crystal  symmetry  case  method  result
nitrosyl fluoride  P2$_1$2$_1$2$_1$  -  rVV10  E$_{form}$ -0.56 eV/atom
V$_2$MoAl  P4$_2$/mmc  uniaxially strained by -1.5% along [110]  GGA-PBEsol  density of electronic states g(E) within roughly 0.2 eV on either side of the Fermi level 1.318 states/eV per atom; strain energy per atom 0.878 meV atom⁻¹; uniaxial tensile stress (negative in compression) -2.030 GPa